Computed values

[BEEF-vdW] RuZnSn4 in I4/mcm, No. 140, Ag_Ru, 1 out of 4 (remark: doubtful: it includes the strain energy of another functional's geometry): ΔE_sub = 1.74 eV
[MACE-MPA-0 (machine-learned potential)] LuPt2Si2 in P4/nmm, No. 129, Y_Lu, 1 out of 8: ΔE_sub = -0.30 eV
[r²SCAN] CsCl-type VRu, Ca_V, 1 out of 16: ΔE_sub = 1.55 eV
[r²SCAN] MAX-phase V2GaC, Hg_Ga, 1 out of 8: ΔE_sub = 1.24 eV